crystal & case & theory & remark & result \\
\hline
interstitial H at the metastable form of the Σ5 (310)[001] symmetric tilt grain boundary in θ-CuAl2 & 1 solute atom per 0.91 nm² & r2SCAN & not checked against measurements; a lower structure may exist & change in Griffith work of interfacial separation per solute atom (Rice-Wang, negative if embrittling), solute kept at the site where cleavage finds it -0.04 eV; ΔW$_{sep}$ per unit area, no solute redistribution after cleavage -0.01 J/m^2; ΔE$_{FS}$, interstitial solute from bulk CuAl$_2$ to the cleaved surface, solute not relocated after cleavage (negative if bound) -0.31 eV \\
interfacial nitrogen interstitial in coincidence-matched Al$_3$Sc(111)/Ti(0001) & area per solute 0.87 nm², surface cell ratio 1:4, relative rotation 0°, residual Ti strain -1.6% / -1.6% & PBEsol & the same calculation in r2SCAN missed its lab check; an idealized interface, with no sites tried inside the Ti; a lower, rearranged form isn't counted; the conductor would break within itself first & Rice-Wang change in work of separation per solute atom, solute on the Al$_3$Sc fracture surface (negative if embrittling) 1.19 eV \\
B substituting for Si at the Σ9 (221)[1-10] symmetric tilt grain boundary in fluorite CoSi2 & 1 solute atom per 1.27 nm² & RPBE & not checked against measurements & solute-induced change in the work of separation per solute atom in the Rice-Wang model, lowest-energy site on either fracture surface (negative = embrittling) 0.20 eV \\
phosphorus solute at the Σ5 (310)[001] coincidence-site-lattice symmetric tilt boundary in bcc molybdenum & 1 solute atom per 0.78 nm² & r2SCAN & only its sign was checked against measurements & solute-induced change in the work of separation per solute atom in the Rice-Wang model, lowest-energy site on either fracture surface (negative = embrittling) -1.69 eV; change in the Griffith work of interfacial separation due to the solute (most stable site on either fracture surface) -0.35 J/m^2 \\
Cl substituting for Sc at the Σ5 (310)[001] symmetric tilt grain boundary in L1_2-Al$_3$Sc & 1 solute atom per 1.06 nm² & RPBE & not checked against measurements & change in Griffith work of interfacial separation per solute atom (Rice-Wang, negative if embrittling), solute kept at the site where cleavage finds it -2.74 eV \\
O impurity at the Σ9 (114)[1-10] symmetric tilt grain boundary in face-centered cubic Ir & 1 solute atom per 1.25 nm² & r2SCAN & only its sign was checked against measurements; the parted cell's thin grains changed as it relaxed & change in Griffith work of interfacial separation per solute atom (Rice-Wang, negative if embrittling), solute kept at the site where cleavage finds it -1.27 eV; ΔW$_{sep}$ per unit area, no solute redistribution after cleavage -0.16 J/m^2 \\
B interstitial at the coincidence-site-lattice interface between tetragonal WSi$_2$(110) and Ti-terminated TiN(111) & one solute per 0.71 nm² of interface, lattice-matched at 4:9 surface cells with a 0.2° twist, mismatch strain of 1.2% and 0.4% taken up by TiN & PBEsol & the same calculation in r2SCAN missed its lab check; an idealized interface, with no sites tried inside the TiN; the conductor would break within itself first & Rice-Wang change in work of separation per solute atom, solute on the TiN fracture surface (negative if embrittling) 0.29 eV \\
interstitial C at the coincidence interface of tetragonal MoSi2(110) with β-Si3N4(0001) & one solute per 0.53 nm² of interface, lattice-matched at 3:1 surface cells with a 29.9° twist, mismatch strain of 3.1% and 2.8% taken up by Si$_3$N$_4$ & r2SCAN & this method missed its lab check; an idealized interface, with no sites tried inside the Si3N4; the fracture surfaces are metastable; includes a transfer of charge that parted faces wouldn't have & Rice-Wang change in work of separation per solute atom, solute on the Si$_3$N$_4$ fracture surface (negative if embrittling) 1.40 eV; change in interfacial work of separation ΔW$_{sep}$ per area, solute on the Si$_3$N$_4$ side after fracture 0.42 J/m^2 \\
F impurity at the coincidence interface of (111)-oriented Ir and (0001)-oriented Ti & area per solute 1.02 nm², surface cell ratio 16:13, relative rotation 13.9°, residual Ti strain 2.7% / 2.7% & PBEsol & the same calculation in r2SCAN missed its lab check; an idealized interface, with no sites tried inside the Ti; the interface's composition is only metastable; a lower structure may exist; a lower, rearranged form isn't counted; the conductor would break within itself first & ΔW$_{sep}$ per solute atom (Rice-Wang), solute on the Ir fracture surface, negative for embrittlement 1.17 eV \\
interstitial N at the Σ3 (111)[1-10] symmetric tilt grain boundary in NiAl with the CsCl structure & 1 solute atom per 0.57 nm² & r2SCAN & not checked against measurements & solute-induced change in the work of separation per solute atom in the Rice-Wang model, lowest-energy site on either fracture surface (negative = embrittling) -0.63 eV; change in the Griffith work of interfacial separation due to the solute (most stable site on either fracture surface) -0.18 J/m^2; ΔE$_{seg}$,surf vs interstitial site in bulk NiAl, most stable site on either fracture surface, negative if bound -1.85 eV \\
Ni at the Σ9 (221)[1-10] symmetric tilt grain boundary in fcc Cu & one solute atom per 0.77 nm² & r2SCAN & only its sign was checked against measurements & solute-induced change in the work of separation per solute atom in the Rice-Wang model, lowest-energy site on either fracture surface (negative = embrittling) 0.03 eV; change in the Griffith work of interfacial separation due to the solute (most stable site on either fracture surface) 0.01 J/m^2 \\
C at the Mo/TiN coincidence phase boundary, (110) plane of Mo against the N-terminated (111) plane of TiN & one solute per 0.98 nm² of interface, lattice-matched at 14:13 surface cells with a 0.8° twist, mismatch strain of 0.2% and -2.7% taken up by TiN & r2SCAN & this method missed its lab check; an idealized interface, with no sites tried inside the TiN; the fracture surfaces are metastable & ΔW$_{sep}$ per solute atom (Rice-Wang), solute on the Mo fracture surface, negative for embrittlement -0.69 eV; Δ(2γ_int), solute on the Mo fracture surface -0.11 J/m^2 \\
F at the CSL interface of Ir(111) with two graphene layers & one solute atom per 0.83 nm², matched at 13:16 surface cells, rotated by 13.9°, graphene strained by -0.5% and -0.5% & r²SCAN+rVV10 & the same calculation in r2SCAN missed its lab check; an idealized interface, with no sites tried inside the graphene & W$_{sep}$(with solute) − W$_{sep}$(clean) per solute atom (Rice-Wang, solute on the graphene fracture surface) 1.15 eV; change in the work of separation per area (solute on the graphene fracture surface) 0.22 J/m² \\
W impurity at the (20-21) symmetric tilt boundary with [1-210] tilt axis in hexagonal close-packed Ru & 1 solute atom per 0.72 nm² & RPBE & only its sign in r2SCAN was checked against measurements & change in Griffith work of interfacial separation per solute atom (Rice-Wang, negative if embrittling), solute kept at the site where cleavage finds it 0.37 eV \\
H in an interstitial site at the coincidence boundary between MoSi$_2$(110) (tetragonal) and SiC(111) (3C polytype, Si-terminated) & one solute per 0.71 nm² of interface, lattice-matched at 4:9 surface cells with a 0.1° twist, mismatch strain of -2% and -2.3% taken up by SiC & r2SCAN & this method missed its lab check; an idealized interface, with no sites tried inside the SiC; includes a transfer of charge that parted faces wouldn't have & Rice-Wang change in work of separation per solute atom, solute on the SiC fracture surface (negative if embrittling) -1.54 eV; change in interfacial work of separation ΔW$_{sep}$ per area, solute on the SiC side after fracture -0.35 J/m^2 \\
Sc solute at the Σ5(210)[001] STGB in fcc Rh & 1 solute atom per 0.81 nm² & PBEsol & only its sign in r2SCAN was checked against measurements & solute-induced change in the work of separation per solute atom in the Rice-Wang model, lowest-energy site on either fracture surface (negative = embrittling) -0.48 eV \\